Computed values

r²SCAN+rVV10 run on PdTa₂Se₅ (space group Cmcm, no. 63) finished: largest principal plasma frequency = 1.24 eV, ratio of the largest to the intermediate principal plasma frequency = 2.5
r²SCAN+rVV10 run on MoTcTe₂ (space group Pm, no. 6) finished: largest principal plasma frequency = 2.63 eV, ratio of the largest to the intermediate principal plasma frequency = 4.0
r²SCAN+rVV10 run on NaLaRhH6 (space group F-43m) finished: largest principal plasma frequency = 2.83 eV, ratio of the largest to the intermediate principal plasma frequency = 1.0
r²SCAN+rVV10 run on NaGe₂Si₄ (space group Cmcm, no. 63) finished: largest principal plasma frequency = 5.84 eV, ratio of the largest to the intermediate principal plasma frequency = 2.1
r²SCAN+rVV10 run on Zr₅RuSb₂ (space group I4/mcm, no. 140) finished: largest principal plasma frequency = 2.76 eV, ratio of the largest to the intermediate principal plasma frequency = 1.2
r²SCAN+rVV10 run on K₂PdBi (space group Cmcm, no. 63) finished: largest principal plasma frequency = 2.67 eV, ratio of the largest to the intermediate principal plasma frequency = 1.2
r²SCAN+rVV10 run on BaGe4Si2 (space group Cmcm) finished: largest principal plasma frequency = 7.64 eV, ratio of the largest to the intermediate principal plasma frequency = 4.1
r²SCAN+rVV10 run on BaMo3As3 (space group P63/m) finished: largest principal plasma frequency = 2.46 eV, ratio of the largest to the intermediate principal plasma frequency = 1.7
r²SCAN+rVV10 run on ZrRhPb (space group P6̄2m, no. 189) finished: largest principal plasma frequency = 4.39 eV, ratio of the largest to the intermediate principal plasma frequency = 4.6
r²SCAN+rVV10 run on La2MgGe2 (space group P4/mbm) finished: largest principal plasma frequency = 2.39 eV, ratio of the largest to the intermediate principal plasma frequency = 1.1
r²SCAN+rVV10 run on YNiC₂ (space group Amm2, no. 38) finished: largest principal plasma frequency = 4.59 eV, ratio of the largest to the intermediate principal plasma frequency = 1.8
r²SCAN+rVV10 run on Ir₆Sn₅B₂ (space group P6̄2m, no. 189) finished: largest principal plasma frequency = 3.71 eV, ratio of the largest to the intermediate principal plasma frequency = 1.3